Computed values

r²SCAN gives AgCuHgSnS4 [I-4] an imaginary dielectric function ε2 (interband only) at 3 eV of 3.8 and an imaginary dielectric function ε2 (interband only) at 5 eV of 6.1.
r²SCAN gives MoNi2Pd5 [Pbam] a Ni–Pd nearest-neighbor distance of 2.60 Å, a Mo–Ni nearest-neighbor distance of 2.63 Å and a Mo–Pd nearest-neighbor distance of 2.65 Å.
r²SCAN+rVV10 predicts that SrEuBr4 [P2/m] has a saturation magnetic polarisation Js of 0.39 T.
r²SCAN+U predicts that Sr2Ca2Bi2Cu3O10 [I4/mmm] has a Fermi-level DOS including spin-orbit effects of 0.11 per eV per atom.
r²SCAN predicts that Pb2OsO6 [P21/c] has an imaginary dielectric function ε2 (interband only) at 0.5 eV of 18, an imaginary dielectric function ε2 (interband only) at 0.75 eV of 27, an imaginary dielectric function ε2 (interband only) at 1 eV of 25, an imaginary dielectric function ε2 (interband only) at 1.25 eV of 20, an imaginary dielectric function ε2 (interband only) at 1.5 eV of 13 and an imaginary dielectric function ε2 (interband only) at 2 eV of 6.1.
r²SCAN gives Ca4AuIn [P21/m] an unscreened plasma energy of the conduction electrons of 2.29 eV, a smallest principal Drude plasma energy ħω_p of 2.04 eV, an energy of the lowest-lying plasmon of 10.36 eV, a localized surface plasmon resonance quality factor −ε1/ε2 at 633 nm of 0.65, an αs (opaque sample) of 37 % and a T_lum (film thickness 10 nm) of 40 %.
r²SCAN+rVV10 gives C15H14N2 [Fdd2] a density-of-states mass of conduction electrons of 13 m_0, a conduction-band effective DOS at 300 K of 1.1e+21 per cm³, an energy offset of the second conduction band from the first of 0.00 eV, a mh* of 7.1 m_0, a hole density-of-states effective mass of 7.0 m_0 and a 300 K effective density of valence-band states NV of 4.7e+20 per cm³.
r²SCAN predicts that Sr2PtCu3Sn4 [P-4m2] has a perceptual lightness L* of 78, a CIELAB red-green coordinate a* of 8, a b* of 10 and a CIELAB chroma C* of 13.